Simulation summary

Rh thermal ALD on Rh(211) with Rh(C2H4)2(acac) as precursor and B2H6 as co-reactant, doses: 10 Pa for 2 s then 100 Pa for 10 s, with 5 s purges, acac: acetylacetonate
functional: a mean-field microkinetic model on optB88-vdW//rev-vdW-DF2 (worse than guessing on published processes)
remark: this model missed its lab check; every site acts as a step edge in the model; the model has no sink for the precursor's carbon, so any that stays limits growth; saturation is unsure, as dense layers rebuild the surface; no growth of Rh, with solid B favoured; that may be false, as this functional puts deposition too far uphill
net GPC (Rh, 200 °C): 0.00 atoms/nm²
net GPC (Rh, 300 °C): 0.00 atoms/nm²
net GPC (Rh, 400 °C): 0.00 atoms/nm²